| crystal | symmetry | functional | remark | computed band gap Eg [eV] |
|---|---|---|---|---|
| zinc indium antimonide (Zn2InSb2) | No. 164 | r2SCAN+rVV10 | - | 0.00 |
| Dy3CuGeSe7 | No. 173 | hybrid DFT (HSE06) | 4f levels left out | 2.04 |
| K4NpTa3O12 | Im-3m | hybrid DFT (HSE06) | - | 2.90 |
| cubic antiperovskite Mg3PN | - | DFT (r2SCAN) | - | 2.20 |
| radium niobium fluoride (Ra2NbF8) | No. 8 | DFT (r2SCAN) | - | 0.79 |
| merwinite (tricalcium magnesium disilicate) | - | DFT (r2SCAN) | - | 5.83 |
| NaLiCeF6 | P-31c | hybrid DFT (HSE06) | - | 5.33 |
| Ba4Sr4Cu5Co3O24 | No. 1 | r2SCAN+U | - | 0.00 |
| silver mercury neptunium oxide (Ag2HgNpO6) | No. 2 | hybrid DFT (HSE06) | - | 0.78 |
| C7H15B10CoS2 | P-1 | hybrid DFT (HSE06) | - | 2.50 |
| Sn2IF3 | No. 20 | hybrid DFT (HSE06) | - | 3.29 |
| Ca2GeS3 | No. 71 | hybrid DFT (HSE06) | - | 2.18 |
| C15H16N4O | No. 2 | hybrid DFT (HSE06) | - | 4.06 |
| copper manganese chloride (Cu2MnCl6) | No. 14 | hybrid DFT (HSE06) | - | 1.58 |
| C8H7BaNO5 | No. 2 | hybrid DFT (HSE06) | - | 3.76 |
| rubidium actinium bismuth selenide (Rb3Ac2BiSe6) | No. 12 | r2SCAN+rVV10 | - | 3.08 |